DFT results

[DFT (r2SCAN)] Zr₄Zn₃Al (P4/mmm): stiffness matrix element C11 = 136 GPa, stiffness matrix element C12 = 85.7 GPa, stiffness matrix element C13 = 104 GPa, stiffness matrix element C33 = 128 GPa, stiffness matrix element C44 = 83.5 GPa, stiffness matrix element C66 = 56.8 GPa
[DFT (r2SCAN)] TaWNi₆ (Pmm2): stiffness matrix element C44 = 101 GPa, stiffness matrix element C55 = 79.3 GPa, stiffness matrix element C66 = 66.1 GPa